{"formula": "Ga4Te3S", "sg": "P-3m1", "case": "point defect Cd_Ga (site 2 of 4), site fraction 1/24", "xc": "r2SCAN+D3(BJ)", "substitution energy E_sub [eV]": 1.01}
{"formula": "Tl3Sb2AsTe6", "sg": "C2/m", "xc": "SOGGA", "heat of formation [eV/atom]": -0.15}
{"formula": "Ru7Rh2Pt", "sg": "P-6m2", "xc": "PBEsol", "heat of formation [eV/atom]": 0.00}
{"formula": "V2Mo2Ge3Si5", "sg": "Amm2", "case": "point defect Fe_V (next to 3 Ge and 7 Si), site fraction 1/6", "xc": "MS-PBEl", "average DOS within approximately ±0.4 eV of the Fermi level [states/eV per atom]": 0.315}
{"formula": "Cs2KNaAu2As2", "sg": "Pm", "xc": "SevenNet-l3i5 (machine-learned potential)", "highest zone-center phonon frequency of the computed cell [1/cm]": 218.2}
{"formula": "Mg3PtAu2", "sg": "P4/mmm", "xc": "r2SCAN+SOC", "remark": "doubtful: it includes the strain energy of another functional's geometry", "heat of formation [eV/atom]": -0.69}
{"formula": "FeCo3Ga2", "sg": "P4/mmm", "case": "(101) surface, 10.8 Å film", "xc": "HISS", "computed energy gap [eV]": 0.00}
{"formula": "TiNbMoAl", "sg": "P4mm", "xc": "r2SCAN", "heat of formation [eV/atom]": -0.32}
{"formula": "Sc4PdAg3(110) surface", "sg": "P4/mmm", "case": "thickness t = 11.8 Å", "xc": "HSE03", "remark": "doubtful: it includes the strain energy of another functional's geometry", "γ_surf [J/m2]": 1.20}
{"formula": "CrAu8Ag2(001) surface", "sg": "P-1", "case": "thickness t = 7.6 Å", "xc": "HISS", "remark": "not the ground state; doubtful: it includes the strain energy of another functional's geometry", "γ_surf [J/m2]": 1.09}
{"formula": "CdHg5S3Se3", "sg": "Cm", "xc": "PBEsol", "atomic volume [Å³ per atom]": 27.1}
{"formula": "Cs2In2As2O", "sg": "C2/m", "xc": "HSE06", "atomic volume [Å³ per atom]": 30.3}
{"formula": "Sr2Ag3InBi4", "sg": "C222", "case": "point defect Mg_Ag (4-fold site), site fraction 1/9", "xc": "HSE06", "average DOS within approximately ±0.4 eV of the Fermi level [states/eV per atom]": 0.233}
{"formula": "KCNSe(010) surface", "sg": "P21/c", "case": "thickness t = 3.7 Å", "xc": "HSE12", "ionization potential (IP) [eV]": 6.09}
{"formula": "Zr2FePtAs2", "sg": "I-42d", "xc": "PBEsol", "heat of formation [eV/atom]": -0.89}
{"formula": "TiCrMnAl", "sg": "F-43m", "xc": "r2SCAN+rVV10", "remark": "doubtful", "net spin moment [Bohr magnetons per atom]": 0.99}